{"compound": "ZrWS2Te2", "space_group": "P-6m2", "system": "+0.5% biaxial strain in the (0001) plane", "method": "rVV10", "volume per atom [Å3/atom]": 25}